Simulation summary

## CH2CHCHCH2* dissociation to CH2CHCHCH* + H* at the (10-11) surface of ruthenium
harmonic transition-state theory on rev-vdW-DF2 results
remark: this method missed its lab check on barriers
log10 of the forward rate constant in s⁻¹ at 200 °C: 10.9
log10 of the forward rate constant in s⁻¹ at 300 °C: 11.4
log10 of the forward rate constant in s⁻¹ at 400 °C: 11.6
log10 of the backward rate constant in site⁻¹ s⁻¹ at 300 °C and unit coverages: 7.4
log10 of the reaction probability per gas-surface collision at 300 °C: 0.0

## CHCCCH* dissociation to CHCCC* + H* at the (110) surface of molybdenum
harmonic transition-state theory on rev-vdW-DF2 results
remark: this method missed its lab check on barriers
log10 of the forward rate constant in s⁻¹ at 200 °C: 4.9
log10 of the forward rate constant in s⁻¹ at 300 °C: 6.4
log10 of the forward rate constant in s⁻¹ at 400 °C: 7.4
log10 of the backward rate constant in site⁻¹ s⁻¹ at 300 °C and unit coverages: 4.0
log10 of the reaction probability per gas-surface collision at 300 °C: 0.0

## reaction RhO(Cp)* → Rh(Cp)* + O* on Rh(211)
harmonic transition-state theory on RPBE//rev-vdW-DF2 results
remark: a bond is so stretched that an adsorbate may be little more than its pieces; the barrier may be far too high, as the path may not begin at the reactant's lowest pose
log10 of the forward rate constant in s⁻¹ at 200 °C: 7.8
log10 of the forward rate constant in s⁻¹ at 300 °C: 8.8
log10 of the forward rate constant in s⁻¹ at 400 °C: 9.4

## the reaction cyclo[CH(O)CH2CH2CHCHCH2CH2CH]* → cyclo[CCH(O)CH2CH2CHCHCH2CH2]* + H* on Ir(111)
harmonic transition-state theory on RPBE//rev-vdW-DF2 results
log10 of the forward rate constant in s⁻¹ at 200 °C: 11.0
log10 of the forward rate constant in s⁻¹ at 300 °C: 11.4
log10 of the forward rate constant in s⁻¹ at 400 °C: 11.7
log10 of the backward rate constant in site⁻¹ s⁻¹ at 300 °C and unit coverages: 6.6